Computed values

formula  space group  functional  result
YScTa2O8  P2  SevenNet-0 (machine-learned potential)  shear modulus (Hill average) 53.90 GPa; Young's modulus (Hill average) 143.8 GPa; highest zone-centre vibration of the computed cell 784.6 cm⁻¹; energy of mixing from YTaO4 and ScTaO4 in the P2/c structure 12.40 meV/atom; Poisson's ratio (Hill average) 0.334; longitudinal speed of sound in a polycrystal 5.621 km/s
Cd4Au4InSn3  P-43m  PET-OMat-S (machine-learned potential)  shear modulus (Hill average) 11.18 GPa; Young's modulus (Hill average) 31.67 GPa; highest zone-centre vibration of the computed cell 138.3 cm⁻¹; energy of mixing from CdAuSn and CdAuIn in the F-43m structure -0.119 meV/atom; Poisson's ratio (Hill average) 0.417; longitudinal speed of sound in a polycrystal 2.828 km/s